First-principles data

P atom adsorbed on the Al/Sc-terminated (111) surface of Al3Sc by RPBE//rev-vdW-DF2 (remark: the same calculation in rev-vdW-DF2 missed its lab check) -> formation energy relative to PH3(g) and H2(g) -0.92 eV
Rh(C2H4)(PF3)2 adsorbed on the Rh (111) facet by rev-vdW-DF2 (remark: this method missed its lab check) -> E_form (ref. Rh(s), CH4(g), HF(g), PH3(g), H2(g)) -3.64 eV